In3BiSe (P2_1/m)
functional: PET-MAD-S 1.6 (machine-learned potential)
Hill-averaged shear modulus GH: 11.48 GPa
Young's modulus E in the Hill approximation: 29.73 GPa
Poisson's ratio νH in the Hill approximation: 0.295
longitudinal sound speed in the polycrystalline material: 2.421 km/s
aggregate shear-wave velocity VS: 1.305 km/s
Debye temperature from elastic wave velocities: 137.8 K

MnFe2Co2 (P3m1)
functional: PET-OMat-S (machine-learned potential)
Hill-averaged shear modulus GH: 118.9 GPa
Young's modulus E in the Hill approximation: 230.2 GPa
C11: 241.2 GPa
C12: -9.10 GPa
C13: -24.37 GPa
C33: 283.2 GPa